## Sr2ZnHg3Al4 (Amm2)
PET-OMAD-S (machine-learned potential) results
aggregate shear-wave velocity V$_S$: 1.990 km/s
Debye temperature from elastic constants: 235.4 K

## rhombohedral I$_4$MgV (R$\bar{3}$m, #166), under uniaxial strain of +3.6% in the [11$\bar{2}$0] direction, other dimensions fixed
HSE06+D3(BJ) results
remark: without LO-TO splitting
highest Γ-point phonon frequency: 284 cm^-1

## orthorhombic Al$_2$As$_2$GaSb (Imm2, #44), (010) in-plane biaxial strain of +3.6%
HSE06 results
calculated bandgap: 1.34 eV

## rhombohedral Mo$_6$Ta (R$\bar{3}$m, #166), (0001) in-plane biaxial strain of -2%
MACE-MPA-0 (machine-learned potential) results
E$_{strained}$ − E$_{unstrained}$: 15.94 meV/atom
mean biaxial stress (tension positive): -8.339 GPa